Computed values

La5SbTe4 [I4/mmm] | r2SCAN+rVV10 | resistivity–mean free path product along the worst axis 21.3 ×10⁻¹⁶ Ω m²
HfZrMoRh [No. 99] | r2SCAN | resistivity–mean free path product along the worst axis 14.1 ×10⁻¹⁶ Ω m²
BaSr<sub>3</sub>Pt [No. 31] | r2SCAN+rVV10 | resistivity–mean free path product along the worst axis 97.6 ×10⁻¹⁶ Ω m²
ZrTa4S8 [P63/mmc] | r2SCAN | resistivity–mean free path product along the worst axis 486 ×10⁻¹⁶ Ω m²
EuMnRhGe<sub>2</sub> [No. 119] | r2SCAN | resistivity–mean free path product along the worst axis 34.6 ×10⁻¹⁶ Ω m²
La<sub>3</sub>Rh<sub>3</sub>Zn [No. 63] | r2SCAN | resistivity–mean free path product along the worst axis 38.4 ×10⁻¹⁶ Ω m²
rhombohedral samarium | r2SCAN | resistivity–mean free path product along the worst axis 17.5 ×10⁻¹⁶ Ω m²
Zn [C2/m] | r2SCAN | resistivity–mean free path product along the worst axis 11.3 ×10⁻¹⁶ Ω m²
La<sub>2</sub>ScAlO [No. 123] | r2SCAN | resistivity–mean free path product along the worst axis 22.9 ×10⁻¹⁶ Ω m²
MgPd5Au2 [I4/mmm] | r2SCAN | resistivity–mean free path product along the worst axis 13.6 ×10⁻¹⁶ Ω m²
PbSn<sub>2</sub>As<sub>2</sub> [No. 166] | r2SCAN+rVV10 | resistivity–mean free path product along the worst axis 26.0 ×10⁻¹⁶ Ω m²
SrYNi<sub>2</sub>P<sub>2</sub> [No. 194] | r2SCAN | resistivity–mean free path product along the worst axis 377 ×10⁻¹⁶ Ω m²
MgNiPt2 [I4/mmm] | r2SCAN | resistivity–mean free path product along the worst axis 13.2 ×10⁻¹⁶ Ω m² | current spin polarisation P 57 %
BaIn11Sn [C2/m] | r2SCAN | resistivity–mean free path product along the worst axis 15.2 ×10⁻¹⁶ Ω m²
Mg3Zr2 [R-3m] | r2SCAN | resistivity–mean free path product along the worst axis 30.8 ×10⁻¹⁶ Ω m²
YNi<sub>4</sub>Pt [No. 65] | r2SCAN | resistivity–mean free path product along the worst axis 12.7 ×10⁻¹⁶ Ω m² | current spin polarisation P 8 %